Simulation summary

| formula | space group | case | theory | remark | result |
|---|---|---|---|---|---|
| ZnCuCoMn | F-43m, no. 216 | - | DFT-r2SCAN | - | ratio of absorption cross-section to particle volume for a small sphere suspended in water at wavelengths of 400 to 700 nm 21 μm²/μm³; ratio of absorption cross-section to particle volume for a small sphere suspended in water at wavelengths of 700 to 1350 nm 6.0 μm²/μm³ |
| Zn2Ni9Mo | P4/mmm, no. 123 | - | DFT-r2SCAN | - | orbital-resolved DOS at E_F for Mo 4d (eV⁻¹ per Mo atom) 0.59; orbital-resolved DOS at E_F for Ni 3d (eV⁻¹ per Ni atom) 0.53; orbital-resolved DOS at E_F for Zn 3d (eV⁻¹ per Zn atom) 0.010 |
| C2H5N4Cl | P2_1, no. 4 | - | r2SCAN+rVV10 | - | formation energy relative to the convex hull 339 meV per atom; cohesion energy 4.04 eV per atom; crystallographic density D_x 1.55 g/cm³ |
| Sb3SeS3 | P-1, no. 2 | - | r2SCAN+rVV10 | - | product of resistivity and electron mean free path along the least favourable axis 327 ×10⁻¹⁶ Ω m² |
| NpIn2SrF8 | Pmmm, no. 47 | - | r2SCAN+U | - | formation energy relative to the convex hull 144 meV per atom; crystallographic density D_x 5.52 g/cm³ |
| TcAg3I2Cl6 | C2/m, no. 12 | - | r2SCAN+rVV10 | - | plasma frequency 1.28 eV; rms Fermi velocity ⟨v_F²⟩^(1/2) 2.12 ×10⁵ m/s; ρ_0λ product 66.2 ×10⁻¹⁶ Ω m²; lowest Drude plasma frequency 0.81 eV; largest principal plasma frequency 1.48 eV; ρλ along the most favorable axis 47.6 ×10⁻¹⁶ Ω m² |
| Np2Pd2In | P4/mbm | 237Np Mössbauer spectrum | DFT-r2SCAN | - | Np IS vs. NpAl2 3 mm/s |
| ZnPbRb2O4 | I-4, no. 82 | - | DFT-r2SCAN | - | Bader volume averaged over Rb sites 24.6 Å³; Bader volume averaged over Pb sites 18.6 Å³; Bader volume averaged over Zn sites 11.6 Å³; Bader volume averaged over O sites 16.9 Å³ |
| Ni2SrP | R-3m, no. 166 | - | DFT-r2SCAN | - | Bader volume averaged over Sr sites 19.4 Å³; Bader volume averaged over Ni sites 15.0 Å³; Bader volume averaged over P sites 19.9 Å³ |
| AlGa2Rh5 | Pbam, no. 55 | - | DFT-r2SCAN | - | per-atom electron population of the occupied Al(3p) states 2.0; DOS-weighted average of E − E_F over occupied Al 3p states -3.92 eV |
| In3RuY3Ge2 | P-62m, no. 189 | - | DFT-r2SCAN | - | unscreened plasma energy of the conduction electrons 2.06 eV; lowest principal unscreened plasma frequency 1.86 eV; energy of the lowest plasmon mode 13.92 eV; total solar absorptance of an opaque surface 50 %; fraction of daylight transmitted by a 10-nm-thick film 22 %; width of the energy range where the principal components of Re ε differ in sign 0.00 eV |
| Bi4CsTe6 | C2/m, no. 12 | - | r2SCAN+rVV10 | - | per-atom electron population of the occupied Cs(5p) states 6.0; VBM-referenced center of mass of the occupied Cs 5p partial DOS -8.99 eV; per-atom electron population of the occupied Bi(6s) states 2.0; VBM-referenced center of mass of the occupied Bi 6s partial DOS -10.99 eV; per-atom electron population of the occupied Bi(6p) states 2.7; per-atom electron population of the occupied Te(5s) states 1.9 |
| K2NaSb | P63/mmc | - | r2SCAN+rVV10 | - | mean Bader charge on potassium atoms 0.71 e; mean Bader charge on sodium atoms 0.75 e; mean Bader charge on antimony atoms -2.17 e |
| ZnSc3N | Cmmm, no. 65 | - | DFT-r2SCAN | - | product of resistivity and electron mean free path along the least favourable axis 91.5 ×10⁻¹⁶ Ω m² |
| Sr2AgBiO6 | P21/c | - | DFT-r2SCAN | - | electron effective mass for density of states calculations 6.4 m_e; effective conduction band density of states (300 K) 4.1e+20 per cm³; CB1–CB2 separation 0.00 eV; m_h 4.9 m_e; density of states effective mass of holes 7.5 m_e; effective density of states in the valence band at 300 K 5.2e+20 per cm³ |
| ZnPtHf2 | Amm2, no. 38 | - | DFT-r2SCAN | - | volume per atom 18.4 Å3/atom |
| Sn4In4Mg3 | C2/m, no. 12 | - | DFT-r2SCAN | - | calculated E_g 0.00 eV |
| Ag3Te2Cl2 | C2/m, no. 12 | - | r2SCAN+rVV10 | - | calculated E_g^SOC 0.00 eV |
| Mn14FeCo | P4/mmm | - | DFT-r2SCAN | - | product of resistivity and electron mean free path along the least favourable axis 16.8 ×10⁻¹⁶ Ω m²; degree of transport spin polarisation -20 % |
| AuCeCsS3 | P2_1/m, no. 11 | - | r2SCAN+rVV10 | - | per-atom electron population of the occupied Cs(5p) states 6.0; VBM-referenced center of mass of the occupied Cs 5p partial DOS -8.03 eV; per-atom electron population of the occupied Au(5d) states 9.6; VBM-referenced center of mass of the occupied Au 5d partial DOS -3.46 eV; per-atom electron population of the occupied Ce(5d) states 2.2; per-atom electron population of the occupied Ce(4f) states 1.0 |
| YNiCu4 | P-6m2 | - | DFT-r2SCAN | - | shortest Cu–Cu distance 2.46 angstrom; closest Ni–Cu contact distance 2.46 angstrom; closest Y–Ni contact distance 2.86 angstrom |
| Pt6PdMo | P4/mmm, no. 123 | - | DFT-r2SCAN | - | plasma frequency 4.25 eV; rms Fermi velocity ⟨v_F²⟩^(1/2) 3.59 ×10⁵ m/s; ρ_0λ product 11.3 ×10⁻¹⁶ Ω m²; lowest Drude plasma frequency 2.57 eV; largest principal plasma frequency 4.88 eV; ρλ along the most favorable axis 8.82 ×10⁻¹⁶ Ω m² |
| Ni2HfB4 | Immm, no. 71 | - | DFT-r2SCAN | metallic, and in good metals electrons carry most of the heat | bulk modulus divided by modulus of rigidity 1.68; longitudinal wave velocity 7.05 km/s; shear-wave speed c_s 4.06 km/s; average sound velocity 4.51 km/s; Debye temperature (Θ_D) 647 K; minimum lattice thermal conductivity κ_min 2.0 W/(m K) |
| Zn2Pt2CaBa | P-3m1, no. 164 | - | DFT-r2SCAN | - | zz component of the Ba electric-field-gradient tensor in its principal axis system -11.8 ×10²¹ V/m²; Ba-site field-gradient asymmetry parameter 0.00; absolute value of eQV_zz/h at the barium nucleus 67.1 MHz; highest Ba NQR frequency 33.5 MHz; zz component of the Ca electric-field-gradient tensor in its principal axis system -0.46 ×10²¹ V/m²; Ca-site field-gradient asymmetry parameter 0.00 |